Calculated properties

Task: estimate the HSE06 hybrid DFT result for a Ge dangling bond (backed by three Si) with added F near the interface of SiO2 on relaxed Si0.75Ge0.25(001) (distance from interface 2 into the Si0.75Ge0.25: 0.6 Å) (remark: one site in one model; the site was built around H, so may be tight; a lower structure may be missing; not checked against measurements).
Answer: binding energy of F referenced to interstitial F (7.1 Å into Si0.75Ge0.25), Fermi energy at the VBM of Si0.75Ge0.25, positive = bound 1.63 eV, binding energy (positive if bound) relative to interstitial F 7.1 Å into the Si0.75Ge0.25, Fermi level at mid-gap of Si0.75Ge0.25 1.94 eV and E_bind(F) w.r.t. F_i 7.1 Å into Si0.75Ge0.25, positive if bound, E_F at CBM(Si0.75Ge0.25) 1.21 eV